Calculated properties

Within TASK, V4WCr3N4 [Amm2] is found to have a near-Fermi-level density of states (DOS, window half-width ≈ 0.4 eV) of 0.473 states/eV per atom. Within DFT (PBEsol), AgPtF6 [C2/m] is found to have a near-Fermi-level density of states (DOS, window half-width ≈ 0.4 eV) of 0.667 states/eV per atom and an energy difference ΔE with respect to the R-3 phase of 15.46 meV per atom. SnAu2Te3 [Cmc21] was studied in DFT (PBEsol), where its near-Fermi-level density of states (DOS, window half-width ≈ 0.4 eV) equals 0.392 states/eV per atom. Within MN15-L, Mn2B [Fddd] (ε_biax = +3% in the (100) plane) is found to have a near-Fermi-level density of states (DOS, window half-width ≈ 0.4 eV) of 0.989 states/eV per atom.